At the rev-vdW-DF2 on r2SCAN+rVV10 geometries level, single Mo atom on freestanding 1T-PtSe2 monolayer with one Se vacancy in the top Se layer (remark: the same calculation in r2SCAN+rVV10 missed its lab check; a lower state that displaces an atom of the sheet isn't counted) shows a binding energy (at its deepest site, against the free atom, positive if bound) of 4.46 eV and an energy relative to an adatom on the pristine sheet (at its deepest site) of -2.57 eV. At the r2SCAN+rVV10 level, one Sb atom on free-standing monolayer 1H-MoTe2 with O in place of one Te of the upper face (remark: this method missed its lab check) shows a binding energy (at its deepest site, against the free atom, positive if bound) of 0.53 eV, an energy relative to the free atom (at the transition state for passing through) of 1.88 eV, an energy relative to bulk Sb (at its deepest site) of 2.26 eV, an energy relative to bulk Sb (at the transition state for passing through) of 4.67 eV, an energy relative to an adatom on the pristine sheet (at its deepest site) of -0.12 eV and an energy relative to an adatom on the pristine sheet (at the transition state for passing through) of 2.29 eV. At the r2SCAN+rVV10 level, a single Li atom on unsupported graphene with a 5-7-7-5 Stone-Wales defect (remark: this method missed its lab check) shows a binding energy (at its deepest site, against the free atom, positive if bound) of 1.76 eV, an energy relative to the free atom (at the transition state for passing through) of 1.58 eV, an energy relative to bulk Li (at its deepest site) of -0.14 eV, an energy relative to bulk Li (at the transition state for passing through) of 3.20 eV, an energy relative to an adatom on the pristine sheet (at its deepest site) of -0.37 eV and an energy relative to an adatom on the pristine sheet (at the transition state for passing through) of 2.97 eV. According to rev-vdW-DF2 on r2SCAN+rVV10 geometries, single Mo atom on freestanding h-BN monolayer with a 21.8° tilt grain boundary of pentagon-heptagon (5-7) pairs containing N-N bonds (remark: the same calculation in r2SCAN+rVV10 missed its lab check) has a binding energy (at its deepest site, against the free atom, positive if bound) of 2.11 eV and an energy relative to an adatom on the pristine sheet (at its deepest site) of -1.85 eV.